First-principles data

DFT-r2SCAN predicts that MnFeTi2O6 in No. 1 has a formation energy of -2.68 eV per atom.
r2SCAN+rVV10 gives CrTa2S6 in C2/m a formation energy of -1.12 eV per atom.
r2SCAN+rVV10 gives Ti3O5 in C2/m a formation energy of -3.28 eV per atom. Measurements on Ti3O5 (C2/m) find a formation enthalpy of -2459.4 kJ/mol (298 K).
HSE06+D3 gives Ag2InGaTe2Se2 in No. 5 a formation energy of -0.39 eV per atom.
r2SCAN+rVV10 gives NiCN2 in R-3m a formation energy of 0.01 eV per atom.
DFT-r2SCAN predicts that BaPbSi2O6 in No. 4 has a formation energy of -2.80 eV per atom.
r2SCAN+rVV10 predicts that Zr5As2Te4 in R-3m has a formation energy of -1.17 eV per atom.
DFT-r2SCAN gives LuNi4As in Cmmm a formation energy of -0.49 eV per atom.
r2SCAN+rVV10 gives Pb15YbSe16 in No. 229 (spin polarisation off) a formation energy of -0.77 eV per atom.
DFT-r2SCAN gives Na2W3O9 in No. 164 a formation energy of -2.33 eV per atom.
DFT-r2SCAN predicts that Ti6N in No. 162 has a formation energy of -0.60 eV per atom.
DFT-r2SCAN gives Sr3Rh8B6 in No. 69 a formation energy of -0.63 eV per atom.